hybrid DFT (HSE06) run on MoW3Se3Te5 (Cm, no. 8), Bi atom occupying a Se lattice site (Bi_Se) (site 3 of 3), 1 in 6 (remark: doubtful: a missing or small moment may come from starting with too little spin, or none) finished: net spin magnetic moment per cell = 0.000 μB, largest local spin magnetic moment μ_spin = 0.000 μB
DFT-LDA run on ZrAg2In intermetallic (P4mm, no. 99), (110)-oriented surface, 6.8 Å film finished: DOS within ~0.2 eV of EF = 0.657 states/eV per atom
hybrid DFT (HSE06) run on SrCaSn2O6 (Pmn21), V substituting for Sn, 1 in 8 finished: a = 7.948 Å, b-axis lattice constant = 5.663 Å, length of lattice vector c = 5.586 Å, average nearest-neighbor distance at the 6-coordinate dopant site = 1.960 Å, relative change in volume per atom = -1.641 %
DFT (r2SCAN) run on Ga2In2STe5 (010) (Cm, no. 8), 6.2 Å film (remark: doubtful: the cells may differ in a second way, such as a distortion that only some of them made, so their differences needn't come from the stated change) finished: ionization potential (IP) = 5.42 eV
DFT (PBEsol) run on Ag2Cu3In (Cm), (010) surface, 6.1 Å film finished: mean nearest-neighbour distance = 2.478 Å, separation of the film's two opposite outermost atomic planes = 5.815 Å, shortest interatomic contact = 2.371 Å
TM run on calcium fluoride hydride (F-43m, no. 216) finished: 50th-percentile optical transition energy = 8.804 eV, mixing energy relative to CaF2 and CaH2 in the Fm-3m structure = 5.054 meV atom⁻¹
SOGGA run on YFe6Ga6 intermetallic (Immm, no. 71), neutral Y on the Fe site (Y_Fe) (site 2 of 2), 26-atom cell, from the pure elements (remark: doubtful: it includes the strain energy of another functional's geometry) finished: formation enthalpy = 2.57 eV
r2SCAN-L run on BeMgGe2P3Sb (P1, no. 1) finished: volume per atom = 21.5 Å3/atom
hybrid DFT (HSE06) run on cesium sodium mercury telluride (CsNaHgTe2) (I-4m2, no. 119) finished: a = 4.820 Å, length of lattice vector c = 15.86 Å, ρ_calc = 5.511 g/cm³, mean nearest-neighbour distance = 3.192 Å, shortest interatomic contact = 2.972 Å
PET-OMat-S+D3(BJ) (machine-learned potential) run on Ga6N5P (R3, no. 146) finished: elastic stiffness constant C44 = 76.63 GPa, ω_max(Γ) of the simulation cell = 626.4 cm⁻¹, ν_VRH = 0.241, empirically estimated Vickers hardness = 13.85 GPa, vL (polycrystal) = 6.910 km/s, polycrystalline shear wave velocity = 4.037 km/s
r2SCAN+SOC run on PdGeS (Pca2_1, no. 29), neutral S on the Pd site (S_Pd), 24-atom cell, from the pure elements (remark: doubtful: it includes the strain energy of another functional's geometry) finished: formation enthalpy = 1.29 eV
DFT (PBEsol) run on silver copper aluminum telluride (AgCuAl2Te4) (I-42m, no. 121) finished: bulk modulus = 54 GPa
hybrid DFT (HSE06) run on dilithium oxide (001) (P4_2/mnm, no. 136), 13.8 Å film finished: ionization potential (IP) = 5.84 eV
DFT (r2SCAN) run on copper germanium telluride (Fdd2, no. 43) finished: DOS within ~0.4 eV of EF = 0.216 states/eV per atom
v2-sregTM run on β-AuTi3, Mo atom occupying an Au lattice site (Mo_Au), 12.5% Mo finished: DOS within ~0.4 eV of EF = 1.221 states/eV per atom
optB88-vdW run on Ag2TeS2Se (010) (Cmc2_1, no. 36), 8.4 Å film finished: E_vac − E_CBM = 4.16 eV
DFT (r2SCAN) run on Mg4NiZn intermetallic (Fmmm, no. 69), Ga atom occupying a Zn lattice site (Ga_Zn), 1 in 4 finished: DOS within ~0.4 eV of EF = 0.382 states/eV per atom
hybrid DFT (HSE06) run on Cd4Mg2Se2S3Te (Cm, no. 8) finished: volume per atom = 27.3 Å3/atom
hybrid DFT (HSE06) run on rubidium silver niobium sulfide (Rb2AgNbS4), (010) film, about 14 Å thick, with Se for the outermost S finished: ionization potential (IP) = 5.38 eV
DFT (r2SCAN) run on Pb3Se2Br2 (P-1, no. 2) finished: me* = 0.28 m₀
hybrid DFT (HSE06) run on Ta8Zn intermetallic (I4/mmm, no. 139), (100)-oriented surface, 9.6 Å film finished: WF = 3.80 eV
PET-OMat-S (machine-learned potential) run on W2Rh3Zn intermetallic (P4/mmm, no. 123), neutral Zn monovacancy (V_Zn), 24-atom cell, from the pure elements finished: formation enthalpy = 2.15 eV
optPBE-vdW run on TaNb7N5 (Amm2), neutral Nb vacancy (site 3 of 4), 26-atom cell, from the pure elements (remark: doubtful: it includes the strain energy of another functional's geometry) finished: formation enthalpy = 1.75 eV
PET-OMat-S (machine-learned potential) run on Pd4NiPt4 intermetallic (I4/mmm, no. 139) finished: shear modulus (VRH average) = 52.88 GPa, Young's modulus (Voigt–Reuss–Hill average) = 145.7 GPa, elastic stiffness constant C11 = 299.3 GPa, elastic stiffness constant C12 = 128.2 GPa, elastic stiffness constant C13 = 174.9 GPa, elastic stiffness constant C33 = 232.5 GPa
MGGAC run on Ta5Ga3 intermetallic, (100) film, about 10 Å thick, with In for the outermost Ga finished: DOS within ~0.2 eV of EF = 0.694 states/eV per atom
GAM run on BaYIn2 (P4/mmm), (110) surface, 11.0 Å film finished: calculated energy gap = 0.00 eV
hybrid DFT (HSE06) run on Fe3Ni2 (Pmna), (100) surface, 8.0 Å film finished: DOS within ~0.2 eV of EF = 0.434 states/eV per atom, spin polarization around the Fermi energy = -41.39 %, largest local spin magnetic moment μ_spin = 3.268 μB
hybrid DFT (HSE06) run on ordered PbSe0.5Te0.5 (P2/m, no. 10), S atom occupying a Se lattice site (S_Se) (site 2 of 2), 1 in 6 finished: calculated occupied-unoccupied gap = 0.959 eV
DFT (PBEsol) run on MnCo intermetallic (Pmma, no. 51) finished: volume per atom = 10.0 Å3/atom
hybrid DFT (HSE06) run on AcHO2 (P21/m), (100) surface, 13.0 Å film finished: separation of the film's two opposite outermost atomic planes = 12.79 Å, shortest interatomic contact = 0.959 Å
DFT (PBEsol) run on Fe2Mo intermetallic (P6_3/mmc, no. 194), (10-10)-oriented surface, 8.0 Å film finished: total magnetic moment per atom = 0.55 Bohr magnetons per atom
WC run on wolframite-type magnesium molybdate (010), 5.7 Å film finished: E_vac − E_CBM = 3.58 eV